Simulation summary

1. VMoN2 [P-6m2], -1.5% biaxial strain in the (0001) plane, other dimensions held: DFT (PBEsol) N(E) within ~0.2 eV of E_F 0.482 states/eV per atom, energy difference ΔE with respect to the unstrained lattice 11.03 meV atom⁻¹, half-trace of the in-plane stress tensor (compression negative) -13.11 GPa
2. Mo2ZrSi2 [I4/mmm]: DFT (PBEsol) N(E) within ~0.2 eV of E_F 0.897 states/eV per atom
3. LiAgB2 [P-6m2], at 6 GPa: revTPSS N(E) within ~0.2 eV of E_F 0.145 states/eV per atom
4. TiSnS2Se2 [P2/m], -3% biaxial strain in the (100) plane, other dimensions held: PBE+D3(BJ) N(E) within ~0.2 eV of E_F 0.213 states/eV per atom, energy difference ΔE with respect to the unstrained lattice 19.29 meV atom⁻¹, half-trace of the in-plane stress tensor (compression negative) -4.853 GPa
5. SrZn2Ge2 [I4/mmm], +2% uniaxial strain along [100], other dimensions held: DFT (PBE) N(E) within ~0.2 eV of E_F 0.229 states/eV per atom
6. TaNb3P4 [Pm], -0.5% uniaxial strain along [001]: DFT (PBE) N(E) within ~0.2 eV of E_F 0.695 states/eV per atom, energy difference ΔE with respect to the unstrained lattice 0.259 meV atom⁻¹, uniaxial tensile stress (negative in compression) -1.014 GPa
7. D022 VAl3 [I4/mmm]: rSCAN N(E) within ~0.2 eV of E_F 0.158 states/eV per atom, average electron speed at the Fermi level 2.240 10⁵ m/s
8. Sn3Ge [C2/m]: r2SCAN meta-GGA N(E) within ~0.2 eV of E_F 0.412 states/eV per atom
9. MnPtTe2 [Imm2], +3.6% biaxial strain in the (001) plane, other dimensions held: DFT (PBEsol) N(E) within ~0.2 eV of E_F 0.646 states/eV per atom, DOS spin polarization near E_F -15.73 %, maximum local spin moment 3.713 Bohr magnetons, half-trace of the in-plane stress tensor (compression negative) 5.465 GPa
10. LaYTe6, nanosheet, +0.75% biaxial strain in its plane: DFT (PBE) N(E) within ~0.2 eV of E_F 0.248 states/eV per atom
11. Ta2WN3 [P-6]: PW91 N(E) within ~0.2 eV of E_F 0.393 states/eV per atom
12. CdAg2Ge [Fm-3m]: PW91 N(E) within ~0.2 eV of E_F 0.341 states/eV per atom, average electron speed at the Fermi level 9.636 10⁵ m/s